First-principles data

At the r²SCAN+U+rVV10 shifted to the HSE06 gap level, CsBe2MnCl8 (P-1) shows a refractive index at long wavelengths of 2.08, an electronic permittivity of 4.31, a refractive index at 589 nm of 1.63, a birefringence at long wavelengths of 0.435, a birefringence at 589 nm of 0.116 and an onset of direct absorption at 1 per μm of 1.33 eV.
According to r²SCAN+rVV10 shifted to the HSE06 gap, PoS (P1) has a refractive index at 589 nm (at 43° from b) of 4.70, a refractive index at 589 nm (at 18° from a) of 5.77 and a refractive index at 589 nm (nearly perpendicular to the ab plane) of 6.37.
At the r²SCAN+U+rVV10 shifted to the HSE06 gap level, Cr2O2BrF (#25) shows a refractive index at long wavelengths of 2.07, an electronic permittivity of 4.29, a refractive index at 589 nm of 2.15, a birefringence at long wavelengths of 0.112, a birefringence at 589 nm of 0.128 and a Abbe number of 18.
According to r2SCAN, intermetallic Ca2ScAg2 (#127) has an absorption of a small sphere in water (400 to 700 nm) of 29 μm²/μm³ and an absorption of a small sphere in water (700 to 1350 nm) of 5.5 μm²/μm³.